Computed values

monoclinic HfO₂ [P2₁/c], Ba_{Hf}-Ti_{Hf} pair, charge -1, spin 1/2, about C1 symmetry, nucleus: O with 1 O at 2.04 Å and 3 Hf at 2.11 to 2.23 Å, with the most spin by HSE06 hybrid DFT (remark: this charge is never the stable one) -> isotropic ¹⁷O hyperfine coupling a -74.6 MHz, axial ¹⁷O hyperfine coupling b (A∥ = a + 2b) -97.3 MHz, quadrupole coupling eQVzz/h of ¹⁷O -8.44 MHz, field-gradient asymmetry η 0.16, net spin on the atom (in its Voronoi cell) 0.592 electrons, net s spin on the atom (in its PAW sphere) 0.013 electrons
initially adsorbate-free hexagonal La₂O₃(0001) bearing 11.6 adsorbed HBr per nm², periodic surface cell, 1.20 nm² in area by r2SCAN+rVV10 (remark: a rebuilt layer, which a real surface needn't reach; from a provisional projection) -> mean ICOHP of the intact back bonds to O before the modification (surface La bonded to 2 Br of the added atoms) -3.48 eV, mean ICOHP of the intact back bonds to O after the modification (surface La bonded to 2 Br of the added atoms) -3.73 eV
phosphorus at the coincidence-lattice interface between the (001) faces of Cu and TiN, solute occupying the most compressed Cu site, one per 0.83 nm², surface cells matched 13:9, rotated by 33.7°, TiN strained 1.5% and 1.5% by r2SCAN meta-GGA (remark: not checked against measurements; an idealized interface, with no sites tried inside the TiN) -> segregation energy from a substitutional site in bulk Cu (negative if bound) -0.37 eV
low quartz (SiO₂), Zr_{Si}-V_{O} pair, global-minimum configuration found for each charge state by DD-r2SCAN (remark: not checked against measurements) -> relaxation volume (charge 0) 16.3 Å³, slope of the formation energy with tensile biaxial strain in the (001) plane (charge 0) -67 meV/%, slope of the formation energy with tensile strain under uniaxial stress along [100] (charge 0, minimum over orientations) -63 meV/%, slope of the formation energy with tensile strain under uniaxial stress along [100] (charge 0, maximum over orientations) 12 meV/%